Task: estimate the r²SCAN+rVV10 result for the band of the bend of OH bonded to Si (mixed with the Si-O stretch of OH bonded to Si; motion of the slab's own bonds; the lower in wavenumber of 2 such; one mode per cell) at the reacting site before the step O-H* + O-SiH3* → (O)2SiH2* + H2 (earlier: SiH3(NiPr2) binds at O-H and loses NiPr2 as HNiPr2) on amorphous SiO₂ with 4.1 OH/nm² (cell area 1.5 nm²) (remark: not checked against measurements; one small patch, and a learned potential made the glass).
Answer: integrated IR absorption intensity per cell, polarised along the surface normal 1.7 km/mol